Simulation summary

At the DFT (r2SCAN) level, Ag2Cr2TiSe6 [P-31m] shows a largest local spin magnetic moment μ_spin of 3.081 Bohr magnetons.
According to DFT (r2SCAN), the (010) surface of ZnVO3 [Cmcm] (15.2 Å film) has a largest local spin magnetic moment μ_spin of 0.802 Bohr magnetons.
According to OFR2, Pb2UCoO6 [Fm-3m] has a largest local spin magnetic moment μ_spin of 0.997 Bohr magnetons.
At the revTPSS level, Cs2KMoBr4Cl2 [I4/mmm] shows a largest local spin magnetic moment μ_spin of 2.429 Bohr magnetons.
At the DFT (r2SCAN) level, Ca2CrTaO6 [C2/m] (remark: not the ground state) shows a largest local spin magnetic moment μ_spin of 2.511 Bohr magnetons.
At the DFT (r2SCAN) level, CaFeGaO4 [Cmcm] shows a largest local spin magnetic moment μ_spin of 3.830 Bohr magnetons.
According to DFT (r2SCAN), CrSeBr [P3m1] has a largest local spin magnetic moment μ_spin of 3.190 Bohr magnetons.
At the HISS level, the (110) surface of β-Co2As2O7 [C2/m] (5.0 Å film) shows a largest local spin magnetic moment μ_spin of 2.694 Bohr magnetons.
At the PBEsol+SOC level, carbon incorporated on the oxygen sublattice (next to 2 V) in cubic HfV2O7 [Pa-3] (1/28 substitution) (remark: doubtful: differences from other cells or methods may come from unequal k-meshes, smearings or other settings) shows a largest local spin magnetic moment μ_spin of 0.689 Bohr magnetons.
At the DFT (r2SCAN) level, RbCrCl3 [C2/c] (remark: not the ground state) shows a largest local spin magnetic moment μ_spin of 3.578 Bohr magnetons.
According to HSE12, a neutral vacancy on the chlorine sublattice in KLiCu2Cl4 [I222] (simulation box of 32 atoms) (remark: doubtful: the result may have an error that comes from the set-up or the analysis) has a largest local spin magnetic moment μ_spin of 0.127 Bohr magnetons.
According to HISS, a (001) film of FeCoNi (about 11 Å thick (on the ordered crystal's own axes), with Al for the outermost Fe) has a largest local spin magnetic moment μ_spin of 3.253 Bohr magnetons.
At the DFT (r2SCAN) level, VNbW2O10 [P4mm] shows a largest local spin magnetic moment μ_spin of 0.686 Bohr magnetons.
According to DFT (r2SCAN), hafnium incorporated on the lanthanum sublattice (7-fold site) in La2SiO5 [P21/c] (1/8 substitution) (remark: doubtful: the result may have an error that comes from the set-up or the analysis) has a largest local spin magnetic moment μ_spin of 0.093 Bohr magnetons.
According to hybrid DFT (HSE06), the (11-20) facet of Gd2Tl [P63/mmc] (5.4 Å thick layer) (remark: doubtful: the result may have an error that comes from the set-up or the analysis) has a largest local spin magnetic moment μ_spin of 7.564 Bohr magnetons.
According to DFT (PBEsol), N substituting for S (next to 2 Mn and 1 Ni) in MnNiS4 [Imma] (12.5% N) (remark: not the ground state; doubtful: the result may have an error that comes from the set-up or the analysis) has a largest local spin magnetic moment μ_spin of 1.846 Bohr magnetons.
According to hybrid DFT (HSE06), CsUZrTe5 [Pmma] (remark: doubtful: the k-mesh, or the interpolation on it, may be too coarse) has a largest local spin magnetic moment μ_spin of 2.026 Bohr magnetons.
At the DFT (PBEsol) level, the (100) surface of Gd2Te3 [Pnma] (11.9 Å film) shows a largest local spin magnetic moment μ_spin of 6.972 Bohr magnetons.
At the DFT (PBEsol) level, the (110) facet of Sc2CrF8 [C2/m] (5.1 Å thick layer) shows a largest local spin magnetic moment μ_spin of 3.177 Bohr magnetons.
According to TASK, KErS2 [R-3m] has a largest local spin magnetic moment μ_spin of 2.773 Bohr magnetons.
At the r2SCAN+D3(BJ) level, a sheet of DySBr [Pmmn] (2 layers) shows a largest local spin magnetic moment μ_spin of 4.933 Bohr magnetons.
According to DFT (LDA), the (11-20) facet of RbCrVCl6 [P312] (6.2 Å thick layer) has a largest local spin magnetic moment μ_spin of 3.703 Bohr magnetons.
According to DFT (PBEsol), GdOCl [P4/nmm] has a largest local spin magnetic moment μ_spin of 6.853 Bohr magnetons.
According to DFT (PBEsol), titanium incorporated on the yttrium sublattice in LaYO2 [R-3m] (1/7 substitution) (remark: doubtful: the result may have an error that comes from the set-up or the analysis) has a largest local spin magnetic moment μ_spin of 0.494 Bohr magnetons.